DFT results

r2SCAN+rVV10 gives ordered Cs1.5Rb0.5ThTe3 (C2/m, no. 12) a formation energy of -1.45 eV per atom.
DFT-HSE06 predicts that Pb(VO)2(PO4)2 (P21/c) has a calculated E_gap of 3.76 eV.
DFT-HSE06 gives Ba2P3 (P2_1/c, no. 14) a calculated E_gap of 1.52 eV.
DFT-HSE06 predicts that Fr3(SO4)2 (C2/m, no. 12) has a largest magnitude of the magnetisation integrated over one O-centred atomic sphere of 0.23 Bohr magnetons.
r2SCAN+U gives InCrSbO6 (P4_2nm, no. 102) an in-plane electron effective mass m*_ab of 5.9 m_e and an electron effective mass m_e* along the c direction of 18 m_e.
DFT-r2SCAN gives ZrCu6Si2 (P4/mmm, no. 123) a wavelength of the reflectance dip of 570 nm and a dip reflectance of 47 %.
DFT-r2SCAN gives 197Au Mössbauer spectroscopy of MgZrPdAu (F-43m, no. 216) an Au quadrupole splitting of 0.00 mm/s.
DFT-r2SCAN predicts that LaAgAl4 (C2/m, no. 12) has an unscreened Drude plasma energy of 3.27 eV, a lowest bare plasma energy over all polarisations of 2.70 eV, a first (lowest) plasmon energy of 13.21 eV, a plasmonic figure of merit −ε′/ε″ at 633 nm of 0.29, an α_s (opaque sample) of 34 % and a T_vis of a 10 nm film of 16 %.
r2SCAN+rVV10 gives Cs2GeS4 (C2/m, no. 12) a C44 of 5.7 GPa, a C55 of 10.9 GPa, a C66 of 6.6 GPa, a C15 of 5.0 GPa, a C25 of 1.1 GPa and a C35 of -0.4 GPa.
r2SCAN+rVV10 gives Bi2AuSe2 (P21/m) a bulk elastic modulus of 39 GPa.
DFT-r2SCAN predicts that CuAgZn4 (P4/mmm, no. 123) (remark: metallic, and in good metals electrons carry most of the heat) has a B/G of 3.98, a longitudinal speed of sound of 4.15 km/s, a transverse sound velocity of 1.80 km/s, an average elastic wave velocity v_m of 2.04 km/s, a Debye temperature θ_D of 252 K and a glass limit of κ_lat of 0.74 W/m-K.
DFT-r2SCAN gives TaRu3 (P6_3/mmc, no. 194) a Ta-site V_zz of -6.69 ×10²¹ V/m², an EFG asymmetry parameter η at the Ta site of 0.00, a magnitude of e²qQ/h at the Ta site of 513 MHz, a Ta NQR frequency ν_NQR (highest line) of 110 MHz, a Ru-site V_zz of 2.32 ×10²¹ V/m² and an EFG asymmetry parameter η at the Ru site of 0.46.
DFT-r2SCAN gives Ba8RhIn2 (C2/m) a Bader volume averaged over Ba sites of 37.3 Å^3, a Bader volume averaged over Rh sites of 48.5 Å^3 and a Bader volume averaged over In sites of 63.1 Å^3.
DFT-r2SCAN predicts that Hf2ZrGaN (Cmcm) has a perceptual lightness L* of 74, an a* (CIELAB colour) of 1, a yellowness (b*) of 2 and a C* (CIELAB color) of 2.
DFT-r2SCAN predicts that Li2SrIrF8 (P-1) has an electron DOS mass m_de of 26 m_e, an effective density of states for electrons at T = 300 K of 3.3e+21 cm⁻³, an energy difference from the first conduction band to the next with the same spin of 2.12 eV, a valence-band hole effective mass of 39 m_e, a m_h* (DOS) of 19 m_e and an effective density of states at the valence band edge at 300 K of 2.1e+21 cm⁻³.
r2SCAN+U predicts that K2LiVF6 (Fm-3m) has a magnetisation μ_0M of 0.18 T.